1. glassy InGaZnO<sub>4</sub>, Zn atom (bonded to 4 O; 3.71 Å from the defect) at an O vacancy (charge +2; the missing O was bonded to 1 Ga and 2 Zn; nearest metals Zn at 1.9 Å, Ga at 2.1 Å, Zn at 2.6 Å, Zn at 2.8 Å and Zn at 3.3 Å): HSE06 on r2SCAN geometries (remark: such values missed their lab check; a learned potential made the glass) quadrupole coupling C_Q of ⁶⁷Zn 21.5 MHz
2. amorphous indium zinc oxide with an atomic In:Zn ratio of 1:3, Zn atom (bonded to 3 O; to 4 O without the defect; 3.52 Å from the defect) at an O vacancy holding one H (charge -1; as H on metal; the missing O was bonded to 1 In and 3 Zn; nearest metals Zn at 1.9 Å, Zn at 2.0 Å, Zn at 2.1 Å, In at 2.1 Å and Zn at 3.0 Å): HSE06 on r2SCAN geometries (remark: such values missed their lab check; a learned potential made the glass; it may ionize in a larger cell; metals trap two of the electrons, and in HSE06 such forms are almost never as stable as charge +1) quadrupole coupling C_Q of ⁶⁷Zn -21.5 MHz
3. a-InGaZnO (In:Ga:Zn = 2:3:1), Zn atom (bonded to 4 O; 3.13 Å from the defect) at interstitial H (charge -1; as a hydroxyl; nearest metals Ga at 2.4 Å, In at 2.6 Å, Ga at 2.6 Å, In at 3.0 Å and Zn at 3.1 Å): DFT (r2SCAN) (remark: such values missed their lab check; a learned potential made the glass; metals trap two of the electrons, and in HSE06 such forms are almost never as stable as charge +1) quadrupole coupling C_Q of ⁶⁷Zn 12.8 MHz, field-gradient asymmetry η 0.83
4. amorphous In-Ga-Zn oxide (In:Ga:Zn = 1:1:4), Zn atom (bonded to 4 O at 1.91 to 2.13 Å), defect-free, quenched sample 4: DFT (r2SCAN) (remark: such values missed their lab check; a learned potential made the glass) quadrupole coupling C_Q of ⁶⁷Zn 23.3 MHz, field-gradient asymmetry η 0.44
5. a-InGaZnO (In:Ga:Zn = 1:1:2), Zn atom (bonded to 4 O; 2.97 Å from the defect) at an O vacancy (charge 0; the missing O was bonded to 2 In and 2 Zn; nearest metals Zn at 1.7 Å, In at 1.7 Å, In at 2.3 Å, Zn at 3.0 Å and Ga at 3.5 Å): DFT (r2SCAN) (remark: such values missed their lab check; a learned potential made the glass; the structure isn't a minimum in HSE06) quadrupole coupling C_Q of ⁶⁷Zn 36.6 MHz, field-gradient asymmetry η 0.18
6. a-InGaZnO (In:Ga:Zn = 1:3:6), Zn atom (bonded to 5 O; 3.06 Å from the defect) at interstitial H (charge -1; as H on metal; nearest metals Ga at 1.6 Å, Ga at 2.3 Å, Zn at 2.6 Å, Zn at 3.1 Å and Zn at 3.3 Å): HSE06 on r2SCAN geometries (remark: such values missed their lab check; a learned potential made the glass; usually not the lowest form at this charge) quadrupole coupling C_Q of ⁶⁷Zn 21.5 MHz
7. a-InGaZnO (In:Ga:Zn = 2:1:2), Zn atom (with a share of the trapped electrons; neighbours O at 1.94, 1.99 and 2.17 Å; nearest metal In at 2.54 Å; 3.84 Å from the defect) at interstitial H (charge -1; as a hydroxyl; nearest metals Zn at 2.4 Å, In at 2.5 Å, Zn at 2.7 Å, Zn at 2.7 Å and In at 2.9 Å): DFT (r2SCAN) (remark: such values missed their lab check; a learned potential made the glass; metals trap two of the electrons, and in HSE06 such forms are almost never as stable as charge +1; includes a lasting rearrangement of the glass) quadrupole coupling C_Q of ⁶⁷Zn -22.0 MHz, field-gradient asymmetry η 0.83
8. a-InGaZnO (In:Ga:Zn = 2:1:1), Zn atom (bonded to 5 O; to 4 O without the defect; 2.94 Å from the defect) at an O vacancy (charge 0; the missing O was bonded to 2 In and 1 Ga; nearest metals Ga at 1.6 Å, In at 1.9 Å, In at 2.6 Å, Zn at 2.7 Å and Zn at 2.9 Å): LAK on r2SCAN geometries (remark: such values missed their lab check; a learned potential made the glass) quadrupole coupling C_Q of ⁶⁷Zn 14.2 MHz
9. a-InGaZnO (In:Ga:Zn = 1:3:2), Zn atom (bonded to 4 O; 2.46 Å from the defect) at interstitial H (charge +1; as a hydroxyl; nearest metals Zn at 2.5 Å, In at 2.5 Å, Ga at 2.5 Å, Zn at 2.6 Å and In at 2.7 Å): LAK on r2SCAN geometries (remark: such values missed their lab check; a learned potential made the glass) quadrupole coupling C_Q of ⁶⁷Zn 49.2 MHz
10. a-InGaZnO (In:Ga:Zn = 3:1:1), Zn atom (bonded to 4 O; 2.83 Å from the defect) at an O vacancy holding two H (charge +2; as one H on metal and a hydroxyl; the missing O was bonded to 1 In and 3 Zn; nearest metals In at 2.0 Å, Zn at 2.1 Å, Zn at 2.3 Å, Zn at 2.8 Å and Zn at 3.1 Å): LAK on r2SCAN geometries (remark: such values missed their lab check; a learned potential made the glass) quadrupole coupling C_Q of ⁶⁷Zn 22.8 MHz
11. a-InGaZnO (In:Ga:Zn = 1:2:1), Zn atom (bonded to 4 O; to 5 O without the defect; 2.38 Å from the defect) at an O vacancy holding one H (charge +1; as H on metal; the missing O was bonded to 1 In, 2 Ga and 1 Zn; nearest metals Ga at 1.8 Å, Ga at 2.1 Å, In at 2.2 Å, Zn at 2.4 Å and Zn at 3.6 Å): DFT (r2SCAN) (remark: such values missed their lab check; a learned potential made the glass) quadrupole coupling C_Q of ⁶⁷Zn 25.1 MHz, field-gradient asymmetry η 0.64
12. amorphous In-Ga-Zn oxide (In:Ga:Zn = 5:1:6), Zn atom (bonded to 4 O; 3.90 Å from the defect) at interstitial H (charge -1; as H on metal; nearest metals Zn at 1.7 Å, In at 2.0 Å, In at 2.8 Å, In at 3.0 Å and Zn at 3.1 Å): DFT (r2SCAN) (remark: such values missed their lab check; a learned potential made the glass; usually not the lowest form at this charge) quadrupole coupling C_Q of ⁶⁷Zn 9.4 MHz, field-gradient asymmetry η 0.72